Calculated properties

| Formula | Method | Remark | Favoured charge state q for EF in the middle of the gap [e] | Largest stable q (signed) [e] | Smallest stable q (signed) [e] |
|---|---|---|---|---|---|
| an adatom of N on free-standing monolayer 1T-SnSe2 | HSE | a further charge may be stable; a charge is only barely stable | 0.00 | 1 | -1 |